DFT results

According to TASK, Ag₂UO₄ (No. 139) has a hole effective mass (harmonic mean over directions) of 1.200 m0.
At the optPBE-vdW level, Y₂Si₂O₇ (No. 227) shows a hole effective mass (harmonic mean over directions) of 1.487 m0.
At the DFT (r2SCAN) level, vacancy-ordered double perovskite Cs₂TeBr₆ (No. 225) (+0.75% uniaxial strain parallel to [001]) (remark: doubtful) shows a hole effective mass (harmonic mean over directions) of 1.671 m0.
According to DFT (PBEsol), Rb₂AgTlF₆ (No. 12) (-1% uniaxial strain parallel to [100]) (remark: doubtful) has a hole effective mass (harmonic mean over directions) of 1.762 m0.